Computed values

Task: estimate the r2SCAN+rVV10 result for the Cu<sub>2</sub>MgSiS<sub>4</sub> (010) (Pmn2<sub>1</sub>)/Cu<sub>3</sub>PSe<sub>4</sub> (010) (Pmn2<sub>1</sub>) interface.
Answer: work of separation 0.77 J/m², shortest distance across 2.30 Å and interface dipole -0.15 eV

Q: What does r2SCAN+rVV10 give for the Cu<sub>3</sub>Sn (100) (Pmmn)/Ca<sub>5</sub>P<sub>3</sub>O<sub>12</sub>F (10-11) (P6<sub>3</sub>/m) interface (remark: this method failed a lab check: work of separation)?
A: The work of separation is 0.54 J/m².

Task: estimate the r2SCAN+rVV10 result for Co (0001) in contact with PtSi (111) (remark: this method failed its lab check).
Answer: work of separation 3.28 J/m², work of adhesion (at most twice the metal's surface energy) 3.28 J/m² and contact angle 73 degrees

Q: What does r2SCAN+rVV10 give for the ZrO<sub>2</sub> (111) (Fm-3m)/Ba<sub>2</sub>BiSbO<sub>6</sub> (0001) (R-3) interface?
A: The work of separation is 0.29 J/m², the shortest distance across is 2.96 Å and the interface dipole is -0.04 eV.

Q: What does r2SCAN+rVV10 give for Pt (111) in contact with MgCO<sub>3</sub> (10−14) (remark: this method failed a lab check: a work of adhesion's change between two substrates)?
A: The work of separation is 0.55 J/m², the work of adhesion (at most twice the metal's surface energy) is 0.55 J/m² and the contact angle is 138 degrees.

Q: What does r2SCAN+rVV10 give for the MgBe<sub>2</sub>N<sub>2</sub> (10-11) (P-3m1)/Ga<sub>2</sub>O<sub>3</sub> (100) (C2/m) interface?
A: The work of separation is 1.75 J/m², the shortest distance across is 1.68 Å and the interface dipole is -0.69 eV.

Q: What does r2SCAN+rVV10 give for Bi (0001) in contact with C54-type TiSi<sub>2</sub> (111)?
A: The work of separation is 0.68 J/m², the work of adhesion (at most twice the metal's surface energy) is 0.62 J/m² and the spacing is 2.22 Å.

Task: estimate the r2SCAN+rVV10 result for Pm-3m ZrRh3(111) on P63/mmc NbSe2(0001).
Answer: work of separation 2.14 J/m², shortest distance across 2.47 Å and contact potential -1.13 eV

Q: What does r2SCAN+rVV10 give for the AgC<sub>2</sub>S<sub>2</sub>O<sub>6</sub>F<sub>6</sub> bilayer?
A: The work of separation is 0.16 J/m², the shear stiffness is 10.0 GPa/nm and the gap between the layers' outermost nuclei is 2.236 Å.

Task: estimate the r2SCAN+rVV10 result for the GaN (0001)A (P6<sub>3</sub>mc)/YOF (0001) (R-3m) interface.
Answer: work of separation 1.46 J/m², shortest distance across 1.85 Å and interface dipole 0.27 eV

Task: estimate the r2SCAN+rVV10 result for I4/mmm MoSi2(001) on I4/mmm Ca4Sb2O(001) (remark: this method failed a lab check: work of separation).
Answer: work of separation 1.07 J/m²

Task: estimate the r2SCAN+rVV10 result for P63/m LaBr3(10-10) on I4/mmm Cs2HgO2(101).
Answer: work of separation 0.57 J/m², shortest distance across 2.16 Å and interface dipole 2.90 eV

Q: What does r2SCAN+rVV10 give for the LaCuO<sub>2</sub> (01-12) (R-3m)/MoTe<sub>2</sub> (0001) (P6<sub>3</sub>/mmc) interface?
A: The work of separation is 0.40 J/m², the shortest distance across is 3.09 Å and the interface dipole is -0.17 eV.

Q: What does r2SCAN+rVV10 give for the LuS (100) (Fm-3m)/Ti<sub>2</sub>AlN (0001) (P6<sub>3</sub>/mmc) interface?
A: The work of separation is 2.38 J/m², the shortest distance across is 2.51 Å and the contact potential is -2.43 eV.

Task: estimate the r2SCAN+rVV10 result for the RbSmSe<sub>2</sub> (0001) (R-3m)/BN (0001) (P6<sub>3</sub>/mmc) interface.
Answer: work of separation 0.18 J/m², shortest distance across 3.32 Å and interface dipole -0.06 eV

Q: What does r2SCAN+rVV10 give for the ZrO<sub>2</sub> (001) (P4<sub>2</sub>/nmc)/RbAu (100) (Pm-3m) interface?
A: The work of separation is 0.68 J/m², the shortest distance across is 2.77 Å and the interface dipole is 1.04 eV.

Q: What does r2SCAN+rVV10 give for the SnWO<sub>4</sub> (010) (Pnna)/AgAlTe<sub>2</sub> (101) (I-42d) interface?
A: The work of separation is 0.35 J/m², the shortest distance across is 2.40 Å and the interface dipole is -0.57 eV.

Q: What does r2SCAN+rVV10 give for the TiW (100) (Fd-3m) [bcc (100)]/SrSe (100) (Fm-3m) interface (remark: this method failed a lab check: work of separation)?
A: The work of separation is 1.15 J/m².

Q: What does r2SCAN+rVV10 give for the Pr<sub>2</sub>O<sub>2</sub>Te (103) (I4/mmm)/Ba<sub>2</sub>BiSbO<sub>6</sub> (10-14) (R-3) interface?
A: The work of separation is 0.94 J/m², the shortest distance across is 2.41 Å and the interface dipole is 0.66 eV.

Task: estimate the r2SCAN+rVV10 result for the RuGa<sub>2</sub> (111) (Fddd)/CaCrO<sub>4</sub> (101) (I4<sub>1</sub>/amd) interface.
Answer: work of separation 1.02 J/m², shortest distance across 1.86 Å and interface dipole 1.08 eV

Task: estimate the r2SCAN+rVV10 result for TiAl (101) in contact with LiYF<sub>4</sub> (112) (remark: this method failed a lab check: a work of adhesion's change between two substrates).
Answer: work of separation 0.74 J/m², work of adhesion (at most twice the metal's surface energy) 0.74 J/m² and contact angle 130 degrees

Task: estimate the r2SCAN+rVV10 result for the Ba<sub>2</sub>CaWO<sub>6</sub> (001) (I4/m)/BaZrN<sub>2</sub> (001) (P4/nmm) interface.
Answer: work of separation 2.52 J/m², shortest distance across 2.03 Å and interface dipole 1.97 eV

Q: What does r2SCAN+rVV10 give for Cmc21 Si2N2O(010) on Pnnm CaBr2(110)?
A: The work of separation is 0.84 J/m², the shortest distance across is 2.28 Å and the interface dipole is -0.99 eV.

Q: What does r2SCAN+rVV10 give for the MgI<sub>2</sub> (0001) (P-3m1)/ZnGeO<sub>3</sub> (0001) (R-3) interface?
A: The work of separation is 0.33 J/m², the shortest distance across is 3.07 Å and the interface dipole is -0.54 eV.

Q: What does r2SCAN+rVV10 give for the ScAl<sub>3</sub> (100) (Pm-3m)/Mg<sub>2</sub>NF (001) (I4<sub>1</sub>/amd) interface (remark: this method failed a lab check: work of separation)?
A: The work of separation is 1.95 J/m².

Q: What does r2SCAN+rVV10 give for the AlGaN<sub>2</sub> (100) (Pmc2<sub>1</sub>) [wurtzite (11-20)]/Si<sub>3</sub>N<sub>4</sub> (10-10) (P31c) interface?
A: The work of separation is 2.98 J/m², the shortest distance across is 1.78 Å and the interface dipole is -2.48 eV.

Q: What does r2SCAN+rVV10 give for the PdSe<sub>2</sub> (001) (Pbca)/Li<sub>3</sub>TaO<sub>4</sub> (001) (C2/c) interface?
A: The work of separation is 0.50 J/m², the shortest distance across is 2.79 Å and the interface dipole is -0.22 eV.

Q: What does r2SCAN+rVV10 give for the GdGaO<sub>3</sub> (100) (Pnma)/Na<sub>2</sub>Te (110) (Fm-3m) interface?
A: The work of separation is 1.14 J/m², the shortest distance across is 2.23 Å and the interface dipole is 0.33 eV.

Q: What does r2SCAN+rVV10 give for the BiOCl (001) (P4/nmm)/WS<sub>2</sub> (0001) (P6<sub>3</sub>/mmc) interface?
A: The work of separation is 0.27 J/m², the shortest distance across is 3.42 Å and the interface dipole is -0.08 eV.

Task: estimate the r2SCAN+rVV10 result for the Ti<sub>5</sub>Si<sub>4</sub> (101) (P4<sub>1</sub>2<sub>1</sub>2)/Nb<sub>3</sub>Si<sub>2</sub> (100) (P4/mbm) interface.
Answer: work of separation 3.86 J/m², shortest distance across 2.45 Å and contact potential 1.03 eV

Task: estimate the r2SCAN+rVV10 result for the Sr<sub>2</sub>Ta<sub>2</sub>O<sub>7</sub> (010) (Cmcm)/NaTlO<sub>2</sub> (10-14) (R-3m) interface.
Answer: work of separation 0.67 J/m², shortest distance across 2.53 Å and interface dipole 0.48 eV

Q: What does r2SCAN+rVV10 give for Os (0001) in contact with Sr-ended SrMoO<sub>3</sub> (001)?
A: The work of separation is 1.59 J/m², the work of adhesion (at most twice the metal's surface energy) is 1.59 J/m² and the contact angle is 124 degrees.